Computed values

Formula & Symmetry & System & Theory & Remark & Result & lab value \\
\hline
Cu1 Hf1 Zr2 & P4/mmm, no. 123 & - & DFT (LDA) & - & near-Fermi-level density of states (DOS, window half-width ≈ 0.2 eV) 0.768 states/eV per atom; ⟨v$_F$⟩ 3.039 10⁵ m/s & - \\
stannite Cu2ZnSiTe4 & I-42m & +2.4% biaxial strain in the (100) plane, other dimensions held & DFT (LDA) & - & calculated energy gap 0.0 eV & unstrained Cu2ZnSiTe4 (tetragonal, I-42m): band gap = 1.47 eV \\
Al3 As3 In2 Sb2 & Imm2, no. 44 & - & hybrid DFT (HSE06) & - & calculated energy gap 1.0 eV & - \\
Al1 Hf1 Sc1 & P4/nmm, no. 129 & - & PET-OMat-S (machine-learned potential) & without LO-TO splitting & highest Γ-point phonon frequency 264 cm-1 & - \\
Ba2SrPd6Sn3 & C2/m & - & DFT (r2SCAN) & - & K$_0$ 60 GPa & - \\
CdI2-type palladium ditelluride & - & - & rev-vdW-DF2 & - & near-Fermi-level density of states (DOS, window half-width ≈ 0.2 eV) 0.511 states/eV per atom; ⟨v$_F$⟩ 6.277 10⁵ m/s & - \\
O4 Pb1 Sr3 & Amm2, no. 38 & +1.5% (100) biaxial strain & DFT (r2SCAN) & without LO-TO splitting & highest Γ-point phonon frequency 299 cm-1 & - \\
WRu3Al2 & P4/mmm & -1% biaxial strain in the (100) plane & HISS & - & lowest optical phonon frequency at Γ (imaginary shown as negative) 116.9 cm-1 & - \\